Calculated properties

* monoclinic TlPu(CO3)2 [C2/c]: r2SCAN shifted to the HSE06 gap energy at which direct absorption first reaches 1 per micrometre 3.61 eV, calculated onset energy in excess of the band gap E_g 0.01 eV, energy at which direct absorption first reaches 10 per micrometre 5.63 eV, coefficient of direct absorption for 589 nm light 0.00 per μm, η_max of an ideal 0.5 μm thick solar cell (direct transitions only) 0.5 %
* orthorhombic NaLa2AlS5 [Cmc2_1]: HSE06 calculated band gap 2.19 eV
* orthorhombic YPdPt [Cmcm]: r²SCAN spectral width of the hyperbolic regime 0.00 eV, average interband contribution to Im(ε) in the 800–2500 nm range 31
* MgTiNi2Bi2 [I-42d]: r²SCAN m_e* 1.10 mₑ
* rhombohedral Au2SnAs [R-3m]: r²SCAN DOS(E_F) (with SOC) 0.42 per eV per atom
* Pt5Si [C2/m]: r²SCAN Pt-5d N(E_F) per eV per Pt atom 0.69, Si-3p N(E_F) per eV per Si atom 0.15
* monoclinic Tl2HgUS4 [P2/m]: r2SCAN+rVV10 hole effective mass at 5° from [101] 0.71 mₑ, hole effective mass at 4° from [10−1] 2.0 mₑ, hole effective mass along [010] 2.8 mₑ
* Sr2CaBiN [P4/mmm]: r2SCAN+rVV10 modulus of the calcium nuclear quadrupole coupling e²Qq/h 10.2 MHz, max. NQR freq. (Ca) 2.18 MHz, V_zz(Bi) -20.0 ×10²¹ V/m², Bi quadrupolar asymmetry parameter η_Q 0.00, modulus of the bismuth nuclear quadrupole coupling e²Qq/h 204 MHz, max. NQR freq. (Bi) 34.0 MHz